DFT results

Formula & System & Method & Remark & Core-level Zn 2p3/2 binding energy (from the vacuum level of the adsorbate-free surface, calibrated to one measured line) [eV] \\
\hline
hydroxylated wurtzite ZnO(0001) (5.6 bridging OH/nm²) & surface Zn atom (bonded to 3 O, and to N of the adsorbate; 0.7 Å below the adsorbate-free surface's top heavy atom) beside the adsorbed product of the step O-H* + Hf(NMe2)4 → O-Hf(NMe2)3* + HNMe2, coverage 0.92 per nm² & r2SCAN ΔSCF on r2SCAN+rVV10 geometries & its lab check passed, but had no case like this; the slab has an unscreened polarization field; the slab's own field lowers the top's lines by roughly 0.2 eV against the substrate's; its calibration, in a metal, may not carry over; the product may have lower forms & 1024.10 \\
bare, unpassivated amorphous InGaZnO$_{4}$ & surface Zn atom (bonded to 3 O, and to Cl of the adsorbate; 1.7 Å below the adsorbate-free surface's top heavy atom) beside intact adsorbed GaCl3, coverage 0.86 per nm² & PBEsol ΔSCF on r2SCAN+rVV10 geometries & its lab check passed, but had no case like this; one small patch, and a learned potential made the glass; partly dissociated, with a bond stretched by over 18%; its calibration, in a metal, may not carry over & 1027.41 \\